Formula & Symmetry & System & Functional & Remark & Result \\
\hline
cubic WRhCoCu & #216 & - & hybrid DFT (HSE06) & doubtful & net spin moment 0.27 μB/atom \\
rhombohedral AgCu₃S₂ & #166 & - & DFT (PBEsol) & - & DOS near E_F (about ±0.2 eV) 0.101 states/eV per atom \\
orthorhombic CdSnP₂ (cadmium tin phosphide) & #31 & - & DFT (r2SCAN) & - & atomic volume 25.8 A^3/atom \\
monoclinic Nb₃W₆Mo₂ & #12 & - & DFT (r2SCAN) & - & density ρ 14.56 g/cm³; average nearest-neighbor distance 2.752 Å; unit-cell parameter a 28.80 Å; unit cell dimension b 4.515 Å; c-axis lattice parameter 2.767 Å; lattice parameter β (conventional cell) 93.72 ° \\
tetragonal Pb₂ZnWO₆ (lead zinc tungstate) & #87 & at 3 GPa & hybrid DFT (HSE06) & - & dilatation ΔV/V -1.879 % \\
hexagonal SrLa₂Ag₃Au₃ & #189 & - & LAK & - & DOS near E_F (about ±0.2 eV) 0.656 states/eV per atom \\
Nb3Ni4 & I4/mmm & - & DFT (PBEsol) & - & atomic volume 13.5 A^3/atom \\
tetragonal InAl₄N₂As₃ & #119 & - & PET-MAD-S 1.6 (machine-learned potential) & - & incompressibility 95 GPa \\